Simulation summary

W<sub>3</sub>MoO<sub>12</sub> (space group P4/mmm, #123), biaxially strained by +2% in the (110) plane, cell otherwise fixed by HSE06@PBE -> calculated bandgap energy 1.76 eV
TaNb<sub>2</sub>P<sub>3</sub> (space group C2, #5) by PET-OMAD-S (machine-learned potential) -> formation energy -1.08 eV/atom
InLiSe (space group P4/mmm, #123) by DFT-PBE -> formation energy -0.51 eV/atom
Pb<sub>2</sub>Sn<sub>2</sub>N<sub>3</sub>F<sub>3</sub> (space group Pmmm, #47) by DFT (r2SCAN) -> calculated bandgap energy 0.36 eV
MgZn<sub>2</sub>O<sub>3</sub> (space group Cmc2<sub>1</sub>, #36), under biaxial strain of -3% in the (001) plane by DFT (LDA) -> harmonic average of the effective mass of holes over crystal directions 0.780 m₀
Cs<sub>2</sub>AgAlCl<sub>6</sub> (space group Fm-3m, #225) by DFT-PBE -> cell volume per atom 27.8 Å3/atom
HfTi<sub>3</sub> (space group P4/mmm, #123), +6.75% [110]/[001] shear strain by BLYP -> lowest zone-center optical phonon frequency (negative if imaginary) 84.58 cm⁻¹
Pb<sub>2</sub>HfZrO<sub>6</sub> (space group P4/mmm, #123) by DFT-PBEsol -> formation energy -2.58 eV/atom